Simulation summary

Compound & Space group & Case & Method & Remark & Result \\
\hline
La7GdO12 & #24 & (1 1 1) slab, O termination above 2 O, from the bulk band edges & r2SCAN & - & ionization potential 5.31 eV \\
Mg4ZnO5 & #12 & interstitial oxygen (O_i) & HSE06 & - & transition level above valence band (0/-2) 4.29 eV; transition level below conduction band (0/-2) 1.11 eV \\
Al8SbAs7 & #216 & As_Sb + Sb_As antisite pair, charge: 0 & r2SCAN & - & energy to exchange two nearby atoms -0.25 eV \\
Ag2HgGeSe2S2 & #42 & (0 1 0) slab, a half layer of Ag termination above Se, from the bulk band edges & r2SCAN+rVV10 & - & electron affinity 5.85 eV \\
BaTiSi3O9 & #188 & (0001) slab, a half layer of BaTi termination above 3 O, from the bulk band edges & HSE06 & - & ionization potential 4.70 eV \\
Rh0.083Ga1.917Se3 & #9 & random-alloy phase & HSE06 & - & calculated band gap 0.90 eV \\
Ag2SiSe3 & #14 & phosphorus at the silicon position (P_Si), growth conditions giving the lowest defect formation energy & r2SCAN with HSE06 band edges & further charges may be stable & formation energy with Fermi level in mid gap 0.75 eV \\
V4SiSb2 & #140 & (1 1 0) slab, a half layer of Sb termination above 2 V & r2SCAN & - & outer atoms move out from slab middle (Sb) 0.04 Å \\
Cu3VTe3S & #160 & (10-11) slab, a half layer of Cu termination above 2 Te, from the bulk band edges & HSE06 & - & electron affinity 3.32 eV \\
Fe10O11 & #2 & (0 0 1) slab, O termination above Fe, O and Fe, from the bulk band edges & r2SCAN+U & - & electron affinity 3.23 eV \\
Sc2Nb3Si4 & Pnma & (001) surface, ending in half a plane of Nb over 2 Si, Si, Si, Sc2Nb2, Sc2Nb2, Si, Si, 2 Si, 2 Nb and 2 Si & r2SCAN & - & work function 4.22 eV \\
CdI2-type vanadium diiodide & - & (0001) slab, I termination above V & r2SCAN+U+rVV10 & - & surface energy 0.11 J/m² \\
alpha-arsenic selenide & - & interstitial arsenic (As_i) & DD-RSH-CAM & further charges may be stable & zero phonon line (electron capture at charge +2) 1.70 eV; relaxation energy (electron capture at charge +2) 0.60 eV; emission peak if radiative (electron capture at charge +2) 1.10 eV; emission width at 300 K (electron capture at charge +2) 0.42 eV \\
hexagonal lanthana & - & nitrogen at the oxygen position (N_O) & r2SCAN & - & transition level above valence band (0/-1) 1.57 eV \\
Tl3Cu3Ta2S8 & #5 & vacant tantalum site (Va_Ta), growth conditions giving the lowest defect formation energy & r2SCAN+rVV10 with HSE06 band edges & further charges may be stable & formation energy with Fermi level at valence band top (charge -4) 7.71 eV; formation energy with Fermi level at valence band top (charge -5) 9.60 eV \\
Ba2AgSi3 & #70 & vacant barium site (Va_Ba), 16g site at (0.12, 0.12, 0.0), under growth conditions most favorable to the defect & r2SCAN with HSE06 band edges & - & formation energy with Fermi level at valence band top (charge 0) 1.90 eV; formation energy with Fermi level at valence band top (charge -1) 1.90 eV; formation energy with Fermi level at valence band top (charge -2) 1.94 eV \\
hafnia & #14 & diffusion of the F_O-Va_O complex, monoclinic, 3+ charge state & r2SCAN & The guest and the vacancy have formal charges of one sign, so they may repel, and be kept together only by the definition & migration barrier (within the (1 0 0) plane) 1.40 eV; top of the highest hop in which the guest moves 0.83 eV; upper bound on the migration barrier (in all three dimensions) 1.94 eV \\
Al5C3N & P63/mmc & Mg on Al's site, site 4f at 1/3 2/3 0.05, in the growth that favours it most & r2SCAN with HSE06 band edges & - & formation energy with Fermi level at valence band top (charge 0) 1.42 eV; formation energy with Fermi level at valence band top (charge -1) 1.50 eV \\
cubic Zn2Ti3O8 & - & interstitial zinc (Zn_i), growth conditions giving the lowest defect formation energy & r2SCAN with HSE06 band edges & further charges may be stable & formation energy with Fermi level in mid gap -2.35 eV \\
SrCa3Ni2 & C2/m & - & r2SCAN+rVV10 & - & exfoliation energy 58.8 meV/Å²; exfoliation energy 244 meV/atom; layer states at Fermi level 0.56 per eV per atom; layer work function 2.99 eV; layer net moment 0.24 μB per formula unit \\
La11V4O26 & #2 & - & r2SCAN+U & - & net moment 0.02 μB per atom \\
Ag5(PO4)Se & P4/nmm & C on O's site & r2SCAN with HSE06 band edges & further charges may be stable & unpaired electrons (charge 0) 2; unpaired electrons (charge -1) 1 \\
KNd2CuS4 & Cmcm & (130) surface, ending in half a plane of Cu over K, from the bulk band edges & HSE06 & 4f levels left out & ionization potential 4.89 eV \\
InAsSe & #62 & (0 0 1) slab, Se termination above In, from the bulk band edges & r2SCAN+rVV10 & - & ionization potential 5.27 eV \\